Calculated properties

Crystal & Space group & Case & Method & Remark & Result \\
\hline
HfZr2O & Pnna & neutral interstitial Zr, 32-atom supercell & GGA-PBEsol & - & electronic density of states near the Fermi level (within about 0.4 eV) 0.636 states/eV per atom \\
FeNi14Si & P4/mmm & - & SOGGA & - & electronic density of states near the Fermi level (within about 0.4 eV) 1.320 states/eV per atom; spin polarisation near the Fermi level -46.61 %; max. atomic spin moment ms 2.755 μ_B \\
AuCu7 & Fm-3m & neutral Cu-on-Au antisite, 32-atom supercell & optB86b-vdW & - & electronic density of states near the Fermi level (within about 0.4 eV) 0.312 states/eV per atom \\
L12 Ni3Sn & - & Ga dopant on a Ni site, 1 in every 24 substituted & GGA-PBEsol & - & electronic density of states near the Fermi level (within about 0.4 eV) 0.548 states/eV per atom \\
MoVS3Te & P-6m2 & - & HSE06+D3(BJ) & - & electronic density of states near the Fermi level (within about 0.4 eV) 0.140 states/eV per atom; spin polarisation near the Fermi level 31.40 %; max. atomic spin moment ms 1.205 μ_B \\
antiperovskite La3InO & Pm-3m & - & HISS & - & electronic density of states near the Fermi level (within about 0.4 eV) 0.505 states/eV per atom \\
Co2IrNi3GeSi5 & Pmm2 & - & r²SCAN & - & electronic density of states near the Fermi level (within about 0.4 eV) 0.317 states/eV per atom; spin polarisation near the Fermi level -19.88 %; max. atomic spin moment ms 0.697 μ_B; energy relative to the composition-weighted average of Co3Ni3GeSi5 and Ir3Ni3GeSi5 in their Pmm2 forms 31.04 meV/atom \\
LiPdH & P4/mmm & neutral O interstitial, 48-atom supercell & SCAN & - & electronic density of states near the Fermi level (within about 0.4 eV) 0.133 states/eV per atom \\
Cr3Si & Pm-3n & Sn dopant on a Cr site, 1 in every 24 substituted & HSE & - & electronic density of states near the Fermi level (within about 0.4 eV) 0.464 states/eV per atom \\
La5Ge2Te & Fmmm & Al dopant on a Ge site (site 2 of 2), 1 in every 8 substituted & GGA-PBEsol & - & electronic density of states near the Fermi level (within about 0.4 eV) 1.151 states/eV per atom \\
Sr2MgPt2Sn3 & Cm & Bi substituting for Sn (site 3 of 3), 1 in 12 & r2SCAN+D3(BJ) & - & electronic density of states near the Fermi level (within about 0.4 eV) 0.353 states/eV per atom \\
Ti4AlSnC2 & P-6m2 & neutral Ti-on-Sn antisite, 32-atom supercell & AM05 & - & electronic density of states near the Fermi level (within about 0.4 eV) 0.571 states/eV per atom \\
Pt2AgTe3 & P-3m1 & - & OFR2 & - & electronic density of states near the Fermi level (within about 0.4 eV) 0.338 states/eV per atom \\
Ge10SiC & Cm & neutral interstitial Ge, 36-atom supercell & r2SCAN+SOC & doubtful: the average over energy may be far from the value at the Fermi level itself, and can even change the other way & electronic density of states near the Fermi level (within about 0.4 eV) 0.058 states/eV per atom \\
Ga3BiSb2Se6Te3 & P31m & - & HSE06+D3(BJ) & - & electronic density of states near the Fermi level (within about 0.4 eV) 0.064 states/eV per atom \\
MgFeBi2O6 & R3 & Ca substituting for Mg, 1 in 4 & BEEF-vdW & - & electronic density of states near the Fermi level (within about 0.4 eV) 0.200 states/eV per atom; spin polarisation near the Fermi level -22.15 %; cell spin magnetic moment 13.97 μ_B; max. atomic spin moment ms 3.068 μ_B \\
La6Ir2CoAu & R3 & Li substituting for Au, 1 in 4 & HSE & - & electronic density of states near the Fermi level (within about 0.4 eV) 0.640 states/eV per atom \\
Au2AgIn2Sn & P-4m2 & Li dopant on an Au site, 1 in every 8 substituted & HISS & - & electronic density of states near the Fermi level (within about 0.4 eV) 0.302 states/eV per atom \\
Cr4Ga & I4/m & vanadium dopant on a Cr site, 5% V substitution & GGA-PBEsol & doubtful: the average over energy may be far from the value at the Fermi level itself, and can even change the other way & electronic density of states near the Fermi level (within about 0.4 eV) 0.718 states/eV per atom \\
Ta3Si5C8 & P3m1 & Nb substituting for Ta (site 1 of 3), 11.1% Nb & AM05 & - & electronic density of states near the Fermi level (within about 0.4 eV) 0.315 states/eV per atom \\
NbMoS2Se2 & Pm & - & GFN1-xTB (tight binding) & doubtful: it relaxed to a cell whose proportions differ from the given one's by over 8% & electronic density of states near the Fermi level (within about 0.4 eV) 0.530 states/eV per atom \\
VMnFeCo & F-43m & neutral Co-on-vanadium antisite, 32-atom supercell & r²SCAN & doubtful & electronic density of states near the Fermi level (within about 0.4 eV) 0.340 states/eV per atom; spin polarisation near the Fermi level 37.25 %; cell spin magnetic moment 43.91 μ_B; max. atomic spin moment ms 3.199 μ_B \\
Si2CGe & Pmc2_1 & - & r²SCAN & - & electronic density of states near the Fermi level (within about 0.4 eV) 0.067 states/eV per atom \\
Ti2NbTa2C5 & R-3m & neutral vacancy on the Ti sublattice, 40-atom supercell & GGA-PBEsol & - & electronic density of states near the Fermi level (within about 0.4 eV) 0.294 states/eV per atom \\
Zr2NiAl8 & P4/mmm & - & HSE & - & electronic density of states near the Fermi level (within about 0.4 eV) 0.311 states/eV per atom \\
Cd2HgMg2S4Se & Imm2 & - & r²SCAN & - & electronic density of states near the Fermi level (within about 0.4 eV) 0.123 states/eV per atom \\
Ti3As & I-4 & vanadium dopant on a Ti site (next to 2 As and 10 Ti), 1 in every 24 substituted & HSE & - & electronic density of states near the Fermi level (within about 0.4 eV) 0.498 states/eV per atom \\
Ca5Cu2Cd & I4/mcm & neutral vacancy on the Cu sublattice, 32-atom supercell & LDA & - & electronic density of states near the Fermi level (within about 0.4 eV) 0.772 states/eV per atom \\
Zr3Ti5Si4 & Pm & - & TM & - & electronic density of states near the Fermi level (within about 0.4 eV) 0.647 states/eV per atom \\
Co4NiCu & R3 & neutral C interstitial, 24-atom supercell & HISS & doubtful: the cells may be in different spin or electronic states, so their differences needn't come from the stated change & electronic density of states near the Fermi level (within about 0.4 eV) 0.167 states/eV per atom; spin polarisation near the Fermi level 10.12 %; cell spin magnetic moment 34.02 μ_B; max. atomic spin moment ms 2.255 μ_B \\
Ba3SrPd2Au & R3m & - & r²SCAN & - & electronic density of states near the Fermi level (within about 0.4 eV) 0.584 states/eV per atom; energy relative to the composition-weighted average of Sr4Pd2Au and Ba4Pd2Au in their R-3m forms 12.38 meV/atom \\
Y3PtPd2Sn3 & P31m & - & vdW-DF2 & - & electronic density of states near the Fermi level (within about 0.4 eV) 0.398 states/eV per atom \\